r²SCAN run on orthorhombic SnNb3O8 (Pmmm) finished: theoretical density = 6.10 g/cc, energy above the lowest-energy combination of other phases = 144 meV/atom, cohesive energy Ec = 6.28 eV per atom, electronic DOS g(EF) = 0.33 per eV per atom
r²SCAN run on Ta2V3Ge (Cmcm) finished: theoretical density = 10.89 g/cc, energy above the lowest-energy combination of other phases = 36 meV/atom, cohesive energy Ec = 5.90 eV per atom, electronic DOS g(EF) = 1.00 per eV per atom
r2SCAN+rVV10 run on orthorhombic Cs2RbSbTe3 (Pnma), treated as non-magnetic finished: theoretical density = 4.05 g/cc, cohesive energy Ec = 2.75 eV per atom
r²SCAN run on orthorhombic NiGeTe (Pbca) finished: theoretical density = 7.65 g/cc, energy above the lowest-energy combination of other phases = 26 meV/atom, cohesive energy Ec = 3.78 eV per atom, electronic DOS g(EF) = 0.18 per eV per atom
r²SCAN run on tetragonal La3Ni2B2N3 (I4/mmm) finished: theoretical density = 7.06 g/cc, energy above the lowest-energy combination of other phases = 14 meV/atom, cohesive energy Ec = 5.93 eV per atom, electronic DOS g(EF) = 0.35 per eV per atom [measured: density 6.942 g/cm³ (tetragonal, calculated from X-ray cell)]
r²SCAN run on orthorhombic dicobalt phosphide finished: theoretical density = 7.75 g/cc, energy above the lowest-energy combination of other phases = 50 meV/atom, cohesive energy Ec = 4.69 eV per atom, electronic DOS g(EF) = 0.25 per eV per atom [measured: density 7.5 g/cm³ (C23)]
r²SCAN run on hexagonal Hf4CN3 (P63mc) finished: theoretical density = 13.46 g/cc, energy above the lowest-energy combination of other phases = 17 meV/atom, cohesive energy Ec = 7.65 eV per atom, electronic DOS g(EF) = 0.23 per eV per atom
r²SCAN run on cubic Ba4Pd3Si16As4 (P-43n) finished: theoretical density = 4.71 g/cc, energy above the lowest-energy combination of other phases = 153 meV/atom, cohesive energy Ec = 4.32 eV per atom
r2SCAN+rVV10 run on orthorhombic CsLa2Ag3Te5 (Cmcm) finished: theoretical density = 6.32 g/cc, energy above the lowest-energy combination of other phases = -8 meV/atom, cohesive energy Ec = 3.97 eV per atom
r²SCAN run on monoclinic SiO2 (silica) (P21) finished: theoretical density = 2.56 g/cc, energy above the lowest-energy combination of other phases = 1295 meV/atom, cohesive energy Ec = 5.18 eV per atom [measured: SiO2 (phase not stated): density 2.65 g/cm³ (crystalline), cohesive energy 1864.9 kJ/mol, or 6.4428 eV per atom (standard enthalpy of atomization)]
r²SCAN run on tetragonal IrZnTl2 (P42/mnm) finished: theoretical density = 12.42 g/cc, energy above the lowest-energy combination of other phases = 167 meV/atom, cohesive energy Ec = 3.14 eV per atom
r²SCAN run on trigonal PbNd3Hf3SbO14 (P3121) finished: theoretical density = 8.26 g/cc, energy above the lowest-energy combination of other phases = -6 meV/atom